Formula, Space group, System, experimental value, Functional, Bulk modulus B [GPa]
Ge1 Pd6 Sn2, P-62m, spin-paired calculation, -, DFT-r2SCAN, 151
C2 Ir1 U2, I4/mmm, -, -, DFT-r2SCAN, 180
B1 Ir1 Li1, Fddd, -, -, DFT-PBE, 156
lithium orthogermanate, Cmcm, -, -, DFT-r2SCAN, 91
orthorhombic lanthanum titanium trioxide, -, spin-paired calculation, -, DFT-PBE, 171
Au4 Lu1, I4/m, -, -, DFT-PBE, 121
Bi1 In6 Mg2, P-31m, -, -, DFT-PBE, 37
B2 Cs1 Nb1 O6, Pmn2_1, -, -, DFT-r2SCAN, 57
Lu1 Ni1 Si1, Pnma, -, -, DFT-r2SCAN, 131
In4 Pd5 Tb1, C2/m, -, -, DFT-PBE, 109
Co1 Os1 U2, P2_13, -, -, DFT-r2SCAN, 222
basic mercury(II) sulfate, P-1, -, -, r²SCAN+rVV10, 58
Cr1 O4 Pd1, Cmcm, -, -, r²SCAN+rVV10, 61
BaSc2OF6, Amm2, -, -, DFT-r2SCAN, 84
Fe3 Ni1 Si4, R3, spin-paired calculation, -, DFT-r2SCAN, 236
As1 Eu1 Pd1, P6_3/mmc, -, -, DFT-r2SCAN, 80
pyrite-type silicon diphosphide, -, spin-paired calculation, SiP2 (phase not stated): bulk modulus 128.4 GPa (298 K), DFT-r2SCAN, 120
Co2 Sc1 Si2, P4/nmm, -, -, DFT-r2SCAN, 173
anti-Ruddlesden–Popper Ca4As2O, I4/mmm, no spin, -, DFT-r2SCAN, 62
elpasolite K2NaCrF6, -, -, -, DFT-r2SCAN, 52
Mn1 Rh3 Si2, P2_1/m, -, -, DFT-r2SCAN, 190
thallium hafnium chloride, Fm-3m, -, -, DFT-r2SCAN, 18
Th3PbN, Pm-3m, -, -, DFT-r2SCAN, 100
B7 C3 P7 Si3, R3m, -, -, DFT-PBE, 175
B2 Mn1 Nd1 O8, P-1, -, -, r²SCAN+rVV10, 40
As2 Cs2 Si1, Ibam, -, -, DFT-r2SCAN, 18
Al1 Re1 Si1, P4/mmm, -, -, DFT-r2SCAN, 228
Al1 C1 Gd1 Lu2, P4/mmm, -, -, DFT-r2SCAN, 88
K1 Na5 O3, C2/m, -, -, DFT-PBE, 25
Cs2 O5 Pd1 Te1, C2/m, -, -, DFT-r2SCAN, 58
ZnAl2S4, Fd-3m, -, -, DFT-r2SCAN, 95
Al1 Cr1 F6, R-3, -, -, r²SCAN+U, 43